Calculated properties

| crystal | space group | system | functional | remark | hole mass (harmonic mean over directions) [m_e] |
|---|---|---|---|---|---|
| monoclinic C₅FeO₅ | C2/c | under 2 GPa pressure | DFT (LDA) | doubtful | 5.662 |